Simulation summary

1. PuBrCl2 (space group Cc): r²SCAN+rVV10 shifted to the HSE06 gap photon energy at which the direct absorption coefficient reaches 1 μm⁻¹ 3.35 eV, computed absorption onset relative to the band gap 0.08 eV, photon energy at which the direct absorption coefficient reaches 10 μm⁻¹ 3.85 eV, direct absorption coefficient at 589 nm 0.00 per μm, η_max of an ideal 0.5 μm thick solar cell (direct transitions only) 2.0 %
2. alpha-Zn2P2O7 (space group C2/c): r²SCAN shifted to the HSE06 gap photon energy at which the direct absorption coefficient reaches 1 μm⁻¹ 6.92 eV, computed absorption onset relative to the band gap 0.98 eV, photon energy at which the direct absorption coefficient reaches 10 μm⁻¹ 8.02 eV, direct absorption coefficient at 589 nm 0.00 per μm, η_max of an ideal 0.5 μm thick solar cell (direct transitions only) 0.0 %
3. C8H2Ni2O6 (space group R-3): r²SCAN+rVV10 shifted to the HSE06 gap photon energy at which the direct absorption coefficient reaches 1 μm⁻¹ 2.89 eV, computed absorption onset relative to the band gap 0.01 eV, photon energy at which the direct absorption coefficient reaches 10 μm⁻¹ 2.97 eV, direct absorption coefficient at 589 nm 0.00 per μm, η_max of an ideal 0.5 μm thick solar cell (direct transitions only) 4.2 %
4. KAg2CrCl6 (space group R3): r²SCAN+U+rVV10 shifted to the HSE06 gap photon energy at which the direct absorption coefficient reaches 1 μm⁻¹ 2.98 eV, computed absorption onset relative to the band gap 0.02 eV, photon energy at which the direct absorption coefficient reaches 10 μm⁻¹ 3.32 eV, direct absorption coefficient at 589 nm 0.00 per μm, η_max of an ideal 0.5 μm thick solar cell (direct transitions only) 4.5 %
5. Zn2(TeO3)Cl2 (space group Pccn): r²SCAN+rVV10 shifted to the HSE06 gap photon energy at which the direct absorption coefficient reaches 1 μm⁻¹ 5.11 eV, computed absorption onset relative to the band gap 0.06 eV, photon energy at which the direct absorption coefficient reaches 10 μm⁻¹ 5.32 eV, direct absorption coefficient at 589 nm 0.00 per μm, η_max of an ideal 0.5 μm thick solar cell (direct transitions only) 0.0 %
6. boron subphosphide (space group R-3m): r²SCAN shifted to the HSE06 gap photon energy at which the direct absorption coefficient reaches 1 μm⁻¹ 4.22 eV, computed absorption onset relative to the band gap 1.00 eV, photon energy at which the direct absorption coefficient reaches 10 μm⁻¹ 4.95 eV, direct absorption coefficient at 589 nm 0.00 per μm, η_max of an ideal 0.5 μm thick solar cell (direct transitions only) 0.0 %
7. bismuth octaborate (space group P-1): r²SCAN shifted to the HSE06 gap photon energy at which the direct absorption coefficient reaches 1 μm⁻¹ 6.35 eV, computed absorption onset relative to the band gap 0.68 eV, photon energy at which the direct absorption coefficient reaches 10 μm⁻¹ 6.46 eV, direct absorption coefficient at 589 nm 0.00 per μm, η_max of an ideal 0.5 μm thick solar cell (direct transitions only) 0.0 %
8. Th(TeO3)2 (space group P21/c): r²SCAN shifted to the HSE06 gap photon energy at which the direct absorption coefficient reaches 1 μm⁻¹ 5.09 eV, computed absorption onset relative to the band gap 0.06 eV, photon energy at which the direct absorption coefficient reaches 10 μm⁻¹ 5.39 eV, direct absorption coefficient at 589 nm 0.00 per μm, η_max of an ideal 0.5 μm thick solar cell (direct transitions only) 0.0 %
9. Ba3In4O9 (space group R32): r²SCAN shifted to the HSE06 gap photon energy at which the direct absorption coefficient reaches 1 μm⁻¹ 3.50 eV, computed absorption onset relative to the band gap 0.42 eV, photon energy at which the direct absorption coefficient reaches 10 μm⁻¹ 4.25 eV, direct absorption coefficient at 589 nm 0.00 per μm, η_max of an ideal 0.5 μm thick solar cell (direct transitions only) 1.3 %
10. NaHf2VF11 (space group C2/m): r²SCAN+U shifted to the HSE06 gap photon energy at which the direct absorption coefficient reaches 1 μm⁻¹ 4.06 eV, computed absorption onset relative to the band gap 0.01 eV, photon energy at which the direct absorption coefficient reaches 10 μm⁻¹ 4.49 eV, direct absorption coefficient at 589 nm 0.00 per μm, η_max of an ideal 0.5 μm thick solar cell (direct transitions only) 0.0 %
11. C14H10ClNO2 (space group Cc): r²SCAN+rVV10 shifted to the HSE06 gap photon energy at which the direct absorption coefficient reaches 1 μm⁻¹ 3.88 eV, computed absorption onset relative to the band gap 0.04 eV, photon energy at which the direct absorption coefficient reaches 10 μm⁻¹ 4.82 eV, direct absorption coefficient at 589 nm 0.00 per μm, η_max of an ideal 0.5 μm thick solar cell (direct transitions only) 0.1 %
12. CsRbMnF5 (space group Pmmm): r²SCAN+U shifted to the HSE06 gap photon energy at which the direct absorption coefficient reaches 1 μm⁻¹ 6.50 eV, computed absorption onset relative to the band gap 2.39 eV, photon energy at which the direct absorption coefficient reaches 10 μm⁻¹ 6.90 eV, direct absorption coefficient at 589 nm 0.00 per μm, η_max of an ideal 0.5 μm thick solar cell (direct transitions only) 0.0 %